Calculated properties

transition-state theory on r2SCAN+rVV10 (no better than guessing on published processes) gives the initial uptake of MoCl5 after the inhibitor (dimethylamino)trimethylsilane (100 Pa; a layer with a one-molecule gap in each cell wherever it stays, which leaves SiOCH with none) on bare Mo(110) versus methylated amorphous SiO₂ (SiOCH model) with 2.8 Si-CH₃ per nm² and 1.4 OH per nm² (precursor at 10 Pa) (remark: this method missed its lab check on sticking probabilities; first steps on ideal surfaces, not a film's selectivity; one patch of a glass that a learned potential made; the slab may have a lower form; this approach missed its lab check on selectivity; uptake on Mo(110) may be too high) a log10 of the Mo(110)/SiOCH uptake rate ratio at 250 °C of 3.3, a log10 of the Mo(110)/SiOCH uptake rate ratio at 400 °C of 3.7 and a log10 of the Mo(110)/SiOCH uptake rate ratio at 550 °C of 3.9. r2SCAN+rVV10//rev-vdW-DF2 predicts that loss of one H atom from adsorbed CH₃CH₂CHC to the surface, forming CH₃CHCHC* and H*, on Si-terminated Mo₃Si(110) (remark: the same calculation in rev-vdW-DF2 missed its lab check) has an activation energy (Ea) relative to the adsorbed reactant state of 1.07 eV. ωB97M-V//ωB97X-D3(BJ) predicts that the gas-phase dissociative electron attachment e⁻ + ScCl2(NEtMe) → ScCl(NEtMe)⁻ (rearranged) + Cl (remark: not checked against measurements) has a 0 K thermochemical threshold energy of 4.46 eV. HISS predicts that Osᵢ in Si (net spin 1 μB at charge +1 and 2 μB at charge 0) (remark: such values missed their lab check) has a PL FWHM (0 K, electron capture, initial charge +1) of 0.06 eV and a PL band width W(0 K) for hole capture by the 0 state of 0.06 eV. r²SCAN gives monoclinic (P21/c) ZrO2 with La on 3.12% of the cation sites, Gd on 3.12% of the cation sites and compensating vacancies on 1.56% of the O sites (stress-free, one quasi-random Zr30LaGdO63 cell) a mean static k value at fixed strain of 20.6, a minimum principal static dielectric constant (clamped, constant strain) of 17.3, an intermediate principal clamped static permittivity ε^S of 21.7 and a highest principal static k value at fixed strain of 22.8. r²SCAN predicts that an O atom (bonded to 4 In; 3.30 Å from the defect) at interstitial H (charge -1; as H on metal; nearest metals In at 1.9 Å, In at 1.9 Å, In at 2.6 Å, In at 2.6 Å and In at 3.8 Å) in In₂O₃ (amorphous) (remark: not checked against measurements; a learned potential made the glass; usually not the lowest form at this charge; without the cell's charged background, about 0.2 eV higher per unit of positive charge; with the core hole its sign may differ) has an O 1s BE shift (initial state only) vs. mean O BE of the defect-free film of -0.23 eV and an initial-state O 1s core-level binding energy shift relative to the same atom in the defect-free structure of 0.01 eV. RPBE predicts that B(Si) in FeSi-type CoSi (remark: not checked against measurements) has a defect relaxation volume of -4.9 Å³, a local magnetic moment on the solute atom of 0.0 Bohr magnetons, a defect-induced change in total magnetic moment of 0.0 Bohr magnetons, a dE_f/dε for biaxial strain in the (001) plane, tension positive of 77 meV/% and a dE_f/dε (uniaxial stress ∥ [100], tensile ε > 0) of 28 meV/%. HISS gives interstitial Ir in beta-Si3N4 (space group P63/m) (net spin 2 μB at charge +1 and 1 μB at charge 0) (remark: other motions may carry the capture; such barriers missed their lab check, and real ones can be far lower) a ΔEb for e⁻ capture (Marcus), initial charge state +1 of 0.34 eV. TASK gives V_O near the interface of orthorhombic Hf₀.₅Zr₀.₅O₂ with its (100) face on amorphous SiO₂ (2.1 Å into the amorphous SiO2 from interface 2, at a site bonded to 2 Si) (remark: one site in one model; not converged with the cell's size; the same calculation in HSE06 missed its lab check) a (+2/0) charge transition level above the VBM of orthorhombic Hf₀.₅Zr₀.₅O₂ of 0.92 eV. PBEsol predicts that wurtzite ZnO doped with 75% Mg on the cation sites (stress-free, one quasi-random Mg36Zn12O48 cell, single domain) (remark: the same calculation in r2SCAN+rVV10 missed its lab check) has a piezoelectric strain coefficient d33 of 25.6 pm/V, a piezoelectric strain coefficient d31 of -10.6 pm/V, a piezoelectric strain coefficient d15 of -8.4 pm/V and a piezoelectric strain coefficient d33,f of a laterally clamped film, along c of 11.61 pm/V. r2SCAN+rVV10//rev-vdW-DF2 gives scission of surface-bound CCHCC into surface-bound CHC and C2 on Ir(211) (remark: the same calculation in rev-vdW-DF2 missed its lab check) an activation energy (Ea) relative to the adsorbed reactant state of 1.11 eV. ωB97X-D3(BJ) gives gaseous GaMe(NMe2) (name: (dimethylamido)(methyl)gallium) a gallium–carbon distance (centre to ligand) of 1.994 Å, a Ga–N distance of 1.840 Å and a carbon–gallium–nitrogen angle of 117 °. PBE0-D3(BJ)//ωB97X-D3(BJ) gives the gas-phase electron–TiHCl₂ collision process yielding the TiHCl⁺ fragment ion, a neutral Cl atom and 2 free electrons (remark: not checked against measurements) a 0 K thermochemical threshold energy of 12.41 eV. ωB97M-V//ωB97X-D3(BJ) predicts that an intermediate of the gas-phase ligand exchange Rh(cod)Cp + Al(CH3)3 → Rh(CH3)(cod) + Al(CH3)2Cp (singlet, with both the old and the new bonds; cod: 1,5-cyclooctadiene) (remark: not checked against measurements) has an enthalpy change from the free reactants at 298 K of 20.1 kJ/mol. ωB97M-V//ωB97X-D3(BJ) gives the gas-phase dissociation MoCp2Br2⁻ (in loosely held pieces) → MoCpBr2⁻ + Cp (remark: not checked against measurements) a ΔE of dissociation at 0 K of 2.64 eV. r²SCAN gives interstitial Ni in zinc-blende AlAs (space group F-43m) (remark: a lower state may be missing) a number of unpaired electrons per defect of charge +1 of 1, a number of unpaired electrons per defect of charge 0 of 0.0 and a m_loc(Ni), q = +1, PAW-sphere projection of 0.61 Bohr magnetons.